First-principles data

cubic potassium antimonide, V_Sb[0], 32-atom cell
functional: DFT-PBE
cell spin magnetic moment: 0.979 μB
highest spin magnetic moment among all atomic sites: 0.075 μB

ZrSnS4 (P-3m1), vanadium dopant on a zirconium site, 1 in 4
functional: r²SCAN+D3(BJ)
cell spin magnetic moment: 1 μB
highest spin magnetic moment among all atomic sites: 1.118 μB

rutile TiO2 (P42/mnm), neutral H interstitial, 24-atom cell
functional: DFT-HSE06
remark: doubtful
cell spin magnetic moment: 0.500 μB
highest spin magnetic moment among all atomic sites: 0.101 μB

orthorhombic perovskite BTO, V_O[0] (site 1 of 2), under -2.4% of biaxial strain in the (001) plane, 30-atom cell
functional: DFT-PBE
remark: doubtful: the moment doesn't fit the electron count, so bands are partly filled on this k-mesh
cell spin magnetic moment: 1.251 μB
highest spin magnetic moment among all atomic sites: 0.264 μB

ordered Sn0.5Si0.5S2 (P-4m2), As_S (next to 2 Si), 1 in 16
functional: DFT (LDA)
remark: doubtful
cell spin magnetic moment: 0.333 μB
highest spin magnetic moment among all atomic sites: 0.090 μB

gamma-sodium ferrite, Li_i[0], 32-atom cell
functional: DFT-r2SCAN
cell spin magnetic moment: 0.926 μB
highest spin magnetic moment among all atomic sites: 3.820 μB

YLuO3 (P-3m1), Ca_Lu, 1 in 6
functional: DFT-PBEsol
remark: doubtful: a missing or small moment may come from starting with too little spin, or none
cell spin magnetic moment: 0.001 μB
highest spin magnetic moment among all atomic sites: 0.000 μB

ordered Sc0.5Al0.5N (P3m1), Cu_i[0], 36-atom cell
functional: DFT (LDA)
remark: doubtful
cell spin magnetic moment: 0.106 μB
highest spin magnetic moment among all atomic sites: 0.024 μB

ordered Ta1.5Nb0.5O5 (Pm), N_O (site 8 of 10), 10% N
functional: AM05
remark: doubtful: the moment doesn't fit the electron count, so bands are partly filled on this k-mesh
cell spin magnetic moment: 0.661 μB
highest spin magnetic moment among all atomic sites: 0.365 μB

MgHfN2 (I-42d), Al_Hf, 1 in 8
functional: DFT-PBE
cell spin magnetic moment: 0.998 μB
highest spin magnetic moment among all atomic sites: 0.118 μB

ordered LiTa0.5Nb0.5O3 (R3), V_Nb[0], 40-atom cell
functional: DFT-PBE
cell spin magnetic moment: 5 μB
highest spin magnetic moment among all atomic sites: 0.833 μB

LaYScAlO6 (R3), Ba_La, 1 in 4
functional: DFT-PBEsol
remark: doubtful: the moment doesn't fit the electron count, so bands are partly filled on this k-mesh
cell spin magnetic moment: 0.865 μB
highest spin magnetic moment among all atomic sites: 0.085 μB